With r²SCAN+rVV10, we obtain for cubic NaLi₂Sb (space group #225) a volume per atom of 19.5 Å^3/atom.
With PET-OMat corrected by r²SCAN, we obtain for cubic MnHfF₆ (space group #225) a maximum minus minimum axial CTE (300–800 K, MD with a DFT-corrected MLIP) of 0.0 ppm/°C.
With r2SCAN, we obtain for cubic rubidium hexaboride (space group #221) an incompressibility of 138 GPa.
With r²SCAN+rVV10, we obtain for monoclinic RbZr₅Te₈ (space group #12) a D_calc of 6.23 g/cc, an energy relative to competing phases of -10 meV per atom, an atomization energy per atom of 4.76 eV/atom and an electronic density of states at the Fermi level N(E_F) of 0.38 per eV per atom.
Calculations on tetragonal strontium acetylide (space group #139) with r2SCAN yield a formation energy per atom of -0.14 eV/atom. In the lab, it shows a formation enthalpy of -75 kJ/mol (tetragonal, 298.15 K).
With AFQMC on cohesion (against r²SCAN+rVV10), we obtain for altaite (lead monotelluride) an auxiliary-field quantum Monte Carlo correction to the cohesive energy of -0.02 eV/atom.
With r²SCAN+rVV10, we obtain for a (021)-oriented orthorhombic GeI₃ surface (space group #62) an E_surf of 0.13 J/m2.
With r²SCAN+rVV10, we obtain for Ga4GeSb2Te (space group I-42m) a formation energy per atom of -0.21 eV/atom.
Calculations on tetragonal Zr₂Ir (space group #140) with r2SCAN yield an incompressibility of 140 GPa.
With r²SCAN+rVV10, we obtain for a (210)-oriented orthorhombic Ba₂InSbS₅ surface (space group #62) an E_surf of 0.41 J/m2.
With r2SCAN, we obtain for eta-Mo₃Mn₃C an incompressibility of 182 GPa.
Calculations on cubic CaFe₃Ti₄O₁₂ (space group #204) with r²SCAN+U (remark: not an altermagnet) yield a maximum spin polarization of the current over all directions of 0.00 %, a max. AM spin splitting of 0.00 eV and an average AM spin splitting of 0.000 eV.